DFT results

Crystal & System & Functional & Remark & E(slab with both reactants co-adsorbed) − E(slab) − ΣE(isolated molecules) [eV] \\
\hline
β-Si3N4(0001) with 6.0 OH and 6.0 NH per nm² & etch step (*N)2(*NH)Si(OH) + HF(g) + NH3(g) → (*N)(*NH)SiF(OH) + *NH + NH3(g) (HF breaking the Si-N back bond (to *N), with NH3 as the proton's relay), 1.50 nm² cell & HSE06-D3(BJ)//r2SCAN+rVV10 & not checked against measurements; a proton is already shared or passed in the adsorbed state; the surface is metastable, as it has a lower form & -1.43 \\
(101) surface of α-cristobalite SiO$_{2}$ with a single-silanol density of 4.9 nm⁻² & etch step (*CH2)SiF(CH3)2 + HF(g) + NH3(g) → *CH3 + NH3(g) + SiF2(CH3)2(g) (HF breaking the last Si-C back bond, with NH3 as the proton's relay), supercell cross-section 1.63 nm² & HSE06-D3(BJ)//r2SCAN+rVV10 & not checked against measurements; a proton is already shared or passed in the adsorbed state & -1.51 \\